Calculated properties

lanthanum indium germanide (La2InGe) (Amm2)
functional: vdW-DF-C09
density of states within about 0.4 eV of the Fermi energy: 0.896 states/eV per atom

NiAs-type titanium monoselenide, substitutional Mo impurity at the Ti site, sublattice concentration 1/18
functional: GGA-PBEsol
substitution energy: 2.10 eV

mercury phosphide (HgP2) (P-3m1), substitutional Te impurity at the P site, sublattice concentration 1/18
functional: rVV10
density of states within about 0.4 eV of the Fermi energy: 0.161 states/eV per atom

InAl5PAs5 (P3m1), neutral In vacancy, 48-atom cell
functional: HSE
remark: doubtful: the moment doesn't fit the electron count, so bands are partly filled on this k-mesh
calculated widest band gap in the vicinity of the Fermi level: 1.012 eV
calculated electronic gap between occupied and empty levels: 0.000 eV
net spin magnetisation per cell: 1.5 Bohr magnetons
maximum atom-resolved spin moment: 0.335 Bohr magnetons

hexagonal yttrium disilicide
functional: HSE
density of states within about 0.2 eV of the Fermi energy: 0.528 states/eV per atom
Fermi velocity averaged over the Fermi surface: 8.054 10⁵ m/s

TaIr5 (Cmmm), (100) surface, 3.9 Å film
functional: BLYP
remark: doubtful: it includes the strain energy of another functional's geometry
specific surface energy: 2.78 J/m²

gallium aluminum phosphide (GaAl2P3) (P63mc), neutral P monovacancy (next to 4 Al), 36-atom host supercell, chemical potentials taken from the elemental phases
functional: WC
remark: doubtful: it includes the strain energy of another functional's geometry
formation energy: 4.03 eV

ZrFe3B2 (P6/mmm)
functional: PBEsol+SOC
magnetization M: 0.40 μ_B/atom

ZrTaS2Te2 (P3m1), substitutional vanadium impurity at the Ta site, sublattice concentration 1/4
functional: r²SCAN+rVV10
density of states within about 0.4 eV of the Fermi energy: 0.342 states/eV per atom
electron spin polarization in an energy window around EF: 11.40 %
net spin magnetisation per cell: 3.056 Bohr magnetons
maximum atom-resolved spin moment: 2.206 Bohr magnetons

Ti3Zn3N (Fd-3m), B substituting for N, 1 in 4
functional: r²SCAN+D3(BJ)
density of states within about 0.4 eV of the Fermi energy: 0.675 states/eV per atom

intermetallic Pt2PdNi6 (P42/mnm)
functional: PET-OMat-S (machine-learned potential)
remark: without LO-TO splitting
top zone-centre optical mode: 247 cm^-1

palladium sulfide (Pd3S) (Cmcm), substitutional P impurity at the S site, dopant: P, 12.5%
functional: r²SCAN
density of states within about 0.4 eV of the Fermi energy: 0.510 states/eV per atom